1. orthorhombic CaNiMnO(PO4)2 in Pnma, no. 62: r2SCAN+U energy above hull 22 meV/atom, density 3.69 g/cm³
2. monoclinic V8GaC4 in C2/m, no. 12: r2SCAN meta-GGA bulk modulus 216 GPa
3. hexagonal ZnNiOS in P6_3mc, no. 186: r2SCAN meta-GGA field gradient Vzz (Zn) -9.41 ×10²¹ V/m², field gradient's asymmetry (Zn) 0.06, quadrupole coupling size (Zn) 27.7 MHz, highest NQR line (Zn) 8.32 MHz, field gradient Vzz (Ni) -0.31 ×10²¹ V/m², field gradient's asymmetry (Ni) 0.76
4. orthorhombic Sc3ZrSb4 in Cmmm, no. 65: r2SCAN+rVV10 formation energy -1.04 eV/atom
5. Ca4In2O in I41/amd: r2SCAN meta-GGA theoretical band gap 0.00 eV
6. tetragonal Y5Si2Bi in I4/mcm, no. 140: r2SCAN meta-GGA mean Bader basin volume (Y) 19.3 Å³, mean Bader basin volume (Si) 32.9 Å³, mean Bader basin volume (Bi) 45.5 Å³
7. Y2HfSi2 in P4/mbm: r2SCAN meta-GGA field gradient Vzz (Si) 2.72 ×10²¹ V/m², field gradient's asymmetry (Si) 0.16
8. rhombohedral V3Cr3Ga2 in R32, no. 155: r2SCAN meta-GGA site moments (V) -1.74 μB, site moments (Cr) 2.47 μB, site moments (Ga) -0.05 μB
9. YHf4Rh5 in P4/mmm: r2SCAN meta-GGA reflectance (450 nm) 32 %, reflectance (550 nm) 42 %, reflectance (633 nm) 47 %, reflectance (650 nm) 48 %
10. tetragonal WIr3Ga2 in P4/mmm, no. 123: r2SCAN meta-GGA interband ε2 (3 eV) 17, interband ε2 (5 eV) 11
11. tetragonal CdGaAlTe4 in I-4, no. 82: r2SCAN+rVV10 electron density of states mass 0.34 m_e, effective density of conduction states at 300 K 4.9e+18 per cm³, distance to the next conduction band 0.89 eV, hole mass 0.61 m_e, hole density of states mass 1.3 m_e, effective density of valence states at 300 K 3.6e+19 per cm³
12. rhombohedral Na3Ag5F8 in R-3m, no. 166: r2SCAN meta-GGA electron effective mass 0.52 m_e
13. orthorhombic Tl3HBr4 in Pmn2_1, no. 31: r2SCAN+rVV10 electrons per atom (filled shells, Tl 6s) 1.9, band centre from the valence band top (filled shells, Tl 6s) -3.81 eV, electrons per atom (filled shells, Tl 6p) 0.9, electrons per atom (filled shells, H 1s) 0.6, band centre from the valence band top (filled shells, H 1s) -5.78 eV, electrons per atom (filled shells, Br 4p) 5.3
14. orthorhombic AcRh2Si in Cmcm, no. 63: r2SCAN meta-GGA electrons per atom (filled shells, Si 3p) 2.6, band centre from the Fermi level (filled shells, Si 3p) -3.77 eV
15. tetragonal CaHfRh4Si4 in P4/mmm, no. 123: r2SCAN meta-GGA states at the Fermi level 0.21 per eV per atom
16. triclinic BaAgHgF6 in P1, no. 1: r2SCAN meta-GGA electron density of states mass 14 m_e, effective density of conduction states at 300 K 1.3e+21 per cm³, distance to the next conduction band of its spin 1.55 eV, distance to the conduction bottom of the other spin 1.57 eV, hole mass 34 m_e, hole density of states mass 20 m_e